When a Ta_Nb center (site 1 of 3) in Nb₃WSi₂C₆ [P3m1, No. 156] (sublattice concentration 1/9) is calculated with DFT (PBEsol), the density of electronic states g(E) within roughly 0.4 eV on either side of the Fermi level is 0.443 states/eV per atom.